Crystal  Space group  System  Functional  Remark  Result
α-cristobalite SiO<sub>2</sub>(101) with 4.9 Q³ silanols/nm²  -  N atom (in C16H41N4Nb; bonded to C and Nb) of reacted Nb(NtBu)(NEt2)3 (turned into C16H41N4Nb (with H2 from the slab, on O)), 0.61 nm⁻² coverage  r2SCAN on r2SCAN+rVV10 geometries  other products may be lower  ground-state Bader charge of N -1.16 e; N Bader charge (core-hole state, incl. hole charge) -1.07 e; adsorbate's uptake of Bader electrons in response to core ionisation (overstates the charge transfer) 0.15
β-silicon nitride  -  substitutional lead on the silicon site (PbSi), charge 0, atom: N with 3 Si at 1.76 Å, 2.9 Å from the defect  DFT-r2SCAN  -  ground-state Bader charge of N -2.31 e; defect-induced change in the Bader charge on nitrogen 0.00 e
wurtzite GaN  P63mc  Si on N's site, charge -1, atom: N with 4 Ga at 1.91 to 1.97 Å, 3.3 Å from the defect  DFT-r2SCAN  -  ground-state Bader charge of N -1.61 e; defect-induced change in the Bader charge on nitrogen 0.00 e